Computed values

According to PET-OMAD-S (machine-learned potential), GaVC2 (Cm) has a mean atomic volume of 11.9 Å³ per atom.